First-principles data

r2SCAN+rVV10//rev-vdW-DF2 predicts that the reaction AlH3(N(CH3)3)* → AlH2(N(CH3)3)* + H* on Al/Ni-terminated NiAl(110) precovered with 0.6 iPr-amd per nm² (1.64 nm² cell, iPr-amd: N,N'-diisopropylacetamidinate) (remark: the same calculation in rev-vdW-DF2 missed its lab check on clean surfaces' barriers; the clean surface's cell may differ in width) has a ΔETS relative to the clean surface (gas-phase reference for both) of 0.07 eV.
DFT (r2SCAN) predicts that a complex of substitutional carbon on the silicon site and substitutional aluminum on the silicon site in alpha-quartz SiO2 (space group P3221) (μ_tot(q = +1) = 2 μB, μ_tot(q = 0) = 1 μB) (remark: this method missed its lab check) has a trap level Et − Ev (+/0) of 0.03 eV and a trap depth Ec − Et (+/0) of 6.58 eV.
r2SCAN+rVV10 gives the reaction Cl* → Cl(g) (desorption of a radical) at a surface In atom on InN(0001) with co-adsorbed H on surrounding sites (θ_H = 0.75 ML, neighbouring In site occupied by H, cell area 1.30 nm²) (remark: not checked against measurements) a desorption energy, ΔE_des of 3.76 eV.
rev-vdW-DF2 predicts that N absorbed interstitially just under the Si-terminated (112) surface of WSi2 (tetragonal) (9.7 N/nm² adlayer (8 per cell), weakest-bound atom placed in its most stable position 2.15 to 4.3 Å beneath the surface, all others adsorbed) (remark: the layer reconstructs the surface, and other reconstructions may be lower) has a N vibrational frequency (lowest of three modes, frozen lattice) of 395 cm⁻¹, a middle of the three vibrational frequencies of N (host atoms fixed) of 573 cm⁻¹ and a N vib. freq. (fixed host, max. of 3 modes) of 683 cm⁻¹.
optB88-vdW//rev-vdW-DF2 gives the reaction Ti(NH2)Cp2* → Ti(NH2)(Cp)* + (Cp)* on N/Ti-terminated TiN(100) (remark: the same calculation in rev-vdW-DF2 missed its lab check) an activation barrier relative to the adsorbed reactant of 0.15 eV.
HSE06+D3(BJ) gives a Se vacancy decorated with Cl near the amorphous HfO2/monolayer WSe2 interface (interface 1, 1.6 Å deep in the monolayer WSe2) (remark: one site in one model; not checked against measurements) a detachment energy of chlorine as a free atom, with the charge state staying at 0 of 3.54 eV, a Cl binding energy vs. the free atom, positive when bound, EF at the 1L-WSe2 VBM of 4.78 eV and a binding energy (positive if bound) relative to a free Cl atom, Fermi level at mid-gap of monolayer WSe2 of 3.90 eV.
ωB97M-V/SMD//B3LYP-D4 predicts that the aqueous cleavage of the Si-H bond of SiH3-H by F⁻ with NH4⁺ (microsolvated by 3 additional H2O, c(preassociated etchant) = 1 mol/L, associative path) (remark: this method missed its lab check) has a gas-phase electronic component of the free-energy barrier at 25 °C of -9.9 kJ/mol, an implicit solvation term in ΔG‡ (25 °C) of 62.7 kJ/mol, a ΔZPE term of the free-energy barrier ΔG‡ at 25 °C of -2.7 kJ/mol, a thermal enthalpy term ΔH‡_therm of the Gibbs energy of activation at 25 °C of 1.0 kJ/mol and a −TΔS contribution to ΔG‡ at 25 °C of 36.1 kJ/mol.
transition-state theory on HSE06-D3(BJ)//r2SCAN+rVV10 gives the etch step Cl2(g) → Cl (on a further Ge) + Cl (on the site's own Ge), with the surface's Ge-Ge and Ge-Ge parted, and Ge-H formed (the first reaction of Cl2 near the Ge-Ge chain bond of (*Ge)(*GeH)2GeH) on Ge(110), with one H on each top Ge atom (1.36 nm² cell) (remark: r2SCAN+rVV10 missed its lab check on barriers; a lower path may exist; another bond may react more easily) a log₁₀ of the barrier-crossing rate (s⁻¹ per free site) from the gas phase at 25 °C and 1 Torr of -10.5, a log₁₀ of the barrier-crossing rate (s⁻¹ per free site) from the gas phase at 250 °C and 1 Torr of -4.4, a log₁₀ of the barrier-crossing rate (s⁻¹ per free site) from the gas phase at 600 °C and 1 Torr of -1.1, a decadic logarithm of the barrier-crossing rate constant in s⁻¹ from the adsorbed state at 25 °C of -3.7 and a decadic logarithm of the barrier-crossing rate constant in s⁻¹ from the adsorbed state at 250 °C of 3.5.
r2SCAN+rVV10 gives the etch step (*N)2(*NH)SiF + HF(g) + H2O(g) → (*N)2SiF2···*NH2 + H2O(g) (HF adding across the Si-N back bond (to *NH), with H2O as the proton's relay; biaxially strained by -2%) on β-Si3N4(0001) with 6.0 NH2 and 6.0 NH per nm² (1.44 nm² cell) (remark: this method missed its lab check on barriers; other bonds change too) an activation energy from the adsorbed state of 1.27 eV, a transition state energy ETS referenced to the free reactants of -0.10 eV, an activation energy Ea of the reverse reaction from an intermediate of 0.81 eV and a largest forward energy span between any two states of the reaction profile, including desorption of 1.53 eV.
DFT (r2SCAN) predicts that B on Al's site next to interstitial N in wurtzite AlN (space group P63mc) (charge +1, Cs symmetry, atom: the defect's B, with 4 N as neighbours) (remark: the ground state's spin is unsure) has a largest wavenumber from the one-atom partial Hessian (rest of the lattice frozen) of 704 cm⁻¹, a middle principal Einstein frequency of the atom with the rest of the lattice held fixed of 671 cm⁻¹ and a lowest principal Einstein frequency of the atom with the rest of the lattice held fixed of 654 cm⁻¹.
HSE06 on r2SCAN geometries predicts that an O atom (bonded to 3 Ga; 3.00 Å from the defect) at an O vacancy holding two H (charge 0; as two H on metals; the missing O was bonded to 1 In and 2 Ga; nearest metals Ga at 2.0 Å, In at 2.0 Å, Ga at 2.4 Å, Ga at 3.0 Å and Ga at 3.2 Å) in amorphous InGaO_x (In/Ga = 1/5) (remark: such values missed their lab check; a learned potential made the glass) has a ¹⁷O NMR quadrupolar coupling parameter C_Q of 5.59 MHz.
DFT (r2SCAN) gives an O atom (bonded to 1 Ga and 2 Zn; 2.84 Å from the defect) at interstitial H (charge -1; as H on metal; nearest metals Zn at 1.8 Å, In at 2.0 Å, Zn at 2.0 Å, Ga at 3.1 Å and Zn at 3.6 Å) in amorphous phase of In-Ga-Zn-O with 1:3:2 cation stoichiometry (remark: not checked against measurements; a learned potential made the glass; usually not the lowest form at this charge; includes a lasting rearrangement of the glass; without the cell's charged background, about 0.2 eV higher per unit of positive charge; with the core hole its sign may differ) an O 1s XPS binding energy shift (initial-state approximation) referenced to the mean of all O sites in the defect-free film of -0.26 eV and an O 1s BE shift (initial state only, same atom, defective minus pristine) of 0.02 eV.
r2SCAN on r2SCAN+rVV10 geometries gives intact adsorbed SiH3(NiPr2) on bare GaN(10-10) (coverage 1.01 per nm²) (remark: at best metastable, as a reacted form is lower) a ΔE_vac (adsorbate-covered minus adsorbate-free surface) of -1.33 eV.
RPBE//r2SCAN+rVV10 gives the ligand transfer F* + SOCl2 → Cl* + SOFCl, which hands Cl to a top Zr atom (originally bonded to 6 F) on β-ZrF4(-111) slab (1.80 nm² supercell) (remark: not checked against measurements; includes a rearrangement after desorption) a product desorption energy of -0.84 eV.
hybrid DFT (HSE06) gives Ga on Si's site next to vanadium (V, which isn't a vacancy) on Si's site in 4H-SiC (space group P63mc) (on the hexagonal site of Si and the quasi-cubic site of Si, net spin 1 μB at charge -1 and 2 μB at charge -2) (remark: the pair isn't bound at some charges) a mass-weighted lattice relaxation ΔQ between the -1 and -2 charge states of 0.66 amu^½ Å and a largest atomic displacement between the -1 and -2 charge states of 0.07 Å.
detailed balance with unit sticking on rev-vdW-DF2 gives C2H6 on the (100) surface of iridium (remark: this method missed its lab check on binding energies) a base-10 logarithm of the desorption rate constant in s⁻¹ at 200 °C of 11.1, a base-10 logarithm of the desorption rate constant in s⁻¹ at 300 °C of 11.5 and a base-10 logarithm of the desorption rate constant in s⁻¹ at 400 °C of 11.8.
DFT (r2SCAN) gives an O vacancy near the SiO2/Al0.25Ga0.75N interface, polar faces of Al0.25Ga0.75N (5.9 Å into the amorphous SiO2 from interface 1, the metal face, (0001), of Al0.25Ga0.75N against SiO2, total charge 0, reaction: among the atoms of Si-Si + H2, a step that breaks H-H and forms Si-H and Si-H) (remark: one path at one site in one model; may include a change elsewhere in the stack; not checked against measurements) a final-state energy, EFS, with the bare neutral site and H2 in the gas phase as the energy zero of -2.69 eV.
harmonic transition-state theory on rev-vdW-DF2 gives the step TaI* → Ta* + I* on the Al-terminated Al3Ta(110) surface with an Al precoverage of 17.2 nm⁻² (supercell area of 1.4 nm²) (remark: this method missed its lab check on clean surfaces' barriers; the surface itself rearranges; an adsorbed state may be short-lived; the barrier may be far too high, as the path may not begin at the reactant's lowest pose; only an estimate, as no saddle converged) a log10 kf(200 °C) in s⁻¹ of 4.8, a log10 kf(300 °C) in s⁻¹ of 6.3 and a log10 kf(400 °C) in s⁻¹ of 7.4.
harmonic transition-state theory on optB88-vdW//rev-vdW-DF2 gives the decomposition of surface-bound SiH3Cl to surface-bound SiH2Cl and H on Si-terminated IrSi(011) (b < a < c) bearing an F precoverage of 10.2 per nm² (supercell area of 1.57 nm²) (remark: the same calculation in rev-vdW-DF2 missed its lab check on clean surfaces' barriers; the surface itself rearranges; the layer rearranges into a lower form than its reference; an adsorbed state may be short-lived; it may split as it lands; the layer has a lower arrangement that the search missed; the saddle has no imaginary mode on a rigid slab; counts from the reactant's rearranged layer; the top may be too high, as its layer is in a higher form than the reactant's; the search may have missed a lower arrangement of the layer; may include a further rebuilding of the surface; DFT didn't follow the whole path; may be too fast, as any rise to the separated fragments isn't counted) a log10 kf(200 °C) in s⁻¹ of 6.5, a log10 kf(300 °C) in s⁻¹ of 7.4 and a log10 kf(400 °C) in s⁻¹ of 8.1.
r2SCAN+rVV10 gives a short-circuited W(110)/Hf0.5Zr0.5O2(001)/W(110) capacitor with a polar Pca2_1 film (8 cation planes thick, ordered alloy, bcc W strained to fit the film, single domain, polarization counted from cubic fluorite, with Ge in place of all the outermost cations at its top interface, polarized toward the top interface, planes counted from the interface that the polarization points away from) (remark: not checked against measurements; an interface reacted) a DOS(EF) of cation plane 7 of 0.015 per eV per cation and a DOS(EF) of cation plane 8 of 0.079 per eV per cation.
harmonic transition-state theory on RPBE//rev-vdW-DF2 predicts that the reaction CHCHCHC* → CCHCHC* + H* on Pt(111) has a log10 kf(200 °C) in s⁻¹ of 5.8, a log10 kf(300 °C) in s⁻¹ of 7.1, a log10 kf(400 °C) in s⁻¹ of 7.9 and a log10 of the reverse rate constant in s⁻¹ at 300 °C, per site at unit coverages of 7.0.
r2SCAN with HSE06 band edges gives substitutional nickel on the indium site in InAl3As4 (space group P-43m) (alloy with ordered site occupancies, growth conditions best suited to forming the defect, μ_Ni − μ_Ni(elemental) = -0.36 eV, μ_In − μ_In(elemental) = -0.55 eV) (remark: not checked against measurements) an E_f(q = +2, EF = E_VBM) of 2.05 eV, an E_f(q = 0, EF = E_VBM) of 1.64 eV, an E_f(q = -1, EF = E_VBM) of 2.47 eV, an E_f(q = -2, EF = E_VBM) of 4.21 eV and an E_form (EF at midgap) of 1.39 eV.
optB88-vdW//rev-vdW-DF2 gives the decomposition of surface-bound PtCl2(CO)2 to surface-bound PtCl(CO)2 and Cl on Si-terminated PtSi(011) (b < a < c) bearing an Pt precoverage of 17.7 per nm² (supercell area of 1.58 nm²) (remark: the same calculation in rev-vdW-DF2 missed its lab check on clean surfaces' barriers; the surface itself rearranges; an adsorbed state may be short-lived) an activation barrier relative to the adsorbed reactant of 0.23 eV.
LAK on r2SCAN geometries predicts that an In atom (bonded to 5 O; 3.89 Å from the defect) at an O vacancy with one H 2.2 Å away (charge -1; as H on metal; the missing O was bonded to 1 In, 1 Ga and 1 Zn; the metals nearest to the vacant site are In at 1.6 Å, Ga at 1.7 Å, Zn at 2.5 Å, Zn at 2.7 Å and Ga at 3.7 Å) in amorphous InGaZnO4 (remark: such values missed their lab check, which had only other elements; a learned potential made the glass; metals trap two of the electrons, and in HSE06 such forms are almost never as stable as charge +1) has a C_Q (e²qQ/h) of ¹¹⁵In of -160 MHz.